hexagonal Cl2HY (space group P63/mmc, no. 194) was studied in HSE, where its computed E_g (monolayer) equals 5.69 eV.
Within r2SCAN+rVV10, monoclinic C14H16N2O6Zn (space group P21/c, no. 14) is found to have a computed E_g (monolayer) of 3.61 eV.
Within r2SCAN+rVV10, Ge2SeS (space group Pmc21) is found to have a computed E_g (monolayer) of 1.87 eV and a computed smallest direct gap of the isolated layer of 1.97 eV.
Within r2SCAN+rVV10, trigonal GaSiTe3 (space group P-31m, no. 162) is found to have a computed E_g (monolayer) of 0.77 eV, a computed smallest direct gap of the isolated layer of 0.78 eV and a computed monolayer band gap with spin-orbit coupling of 0.55 eV.
Within HSE, monoclinic ordered Hf0.5Zr0.5Se3 (space group Pm, no. 6) is found to have a computed E_g (monolayer) of 1.25 eV.
monoclinic ordered Hf0.5Ti0.5S2 (space group P2/m, no. 10) was studied in HSE, where its computed E_g (monolayer) equals 1.27 eV.
Within HSE, Ca4O3(OH)2 (space group P-3m1) is found to have a computed E_g (monolayer) of 4.31 eV.
Within HSE, orthorhombic AlAuS2 (space group Pccm, no. 49) is found to have a computed E_g (monolayer) of 2.87 eV.
orthorhombic ordered IrSeBr0.5Cl0.5 (space group Pmm2, no. 25) was studied in HSE, where its computed E_g (monolayer) equals 0.94 eV.
Within HSE, trigonal B2C8N8Zn (space group P-3m1, no. 164) is found to have a computed E_g (monolayer) of 6.87 eV.
Within HSE, monoclinic B2S3 (space group P21/c, no. 14) is found to have a computed E_g (monolayer) of 3.72 eV.
Within HSE, orthorhombic Br2Ce2OS (space group Pmc21, no. 26) is found to have a computed E_g (monolayer) of 2.57 eV.
Within HSE, hexagonal GaSe (space group P63mc, no. 186) is found to have a computed E_g (monolayer) of 2.98 eV.
Np2VCl8 (space group C2/m) was studied in HSE, where its computed E_g (monolayer) equals 3.06 eV.
orthorhombic ClGaS (space group Pmn21, no. 31) was studied in HSE, where its computed E_g (monolayer) equals 4.60 eV.
Within HSE, rhombohedral AsCaClZn (space group R-3m, no. 166) is found to have a computed E_g (monolayer) of 1.83 eV.
Within HSE, trigonal Bi2S6Sr5Te2 (space group P-3m1, no. 164) is found to have a computed E_g (monolayer) of 2.13 eV.
Within HSE, hexagonal NiO2 (space group P63/mmc, no. 194) is found to have a computed E_g (monolayer) of 3.24 eV.
rhombohedral AcBrGeMg (space group R-3m, no. 166) was studied in HSE, where its computed E_g (monolayer) equals 1.46 eV.
Within HSE, trigonal HSi (space group P-3m1, no. 164) is found to have a computed E_g (monolayer) of 2.91 eV.
monoclinic BiCrSe3 (space group P21/m, no. 11) was studied in r2SCAN+rVV10, where its computed E_g (monolayer) equals 0.65 eV, its computed smallest monolayer direct gap within a single spin channel equals 0.70 eV and its computed monolayer band gap with spin-orbit coupling equals 0.55 eV.
Within r2SCAN+rVV10, ScTeSe4 (space group C2/m) is found to have a computed E_g (monolayer) of 0.00 eV.
Within HSE, orthorhombic PdSSe (space group P212121, no. 19) is found to have a computed E_g (monolayer) of 2.30 eV.
triclinic C16H8Cl2N6NiO4 (space group P-1, no. 2) was studied in HSE, where its computed E_g (monolayer) equals 1.82 eV.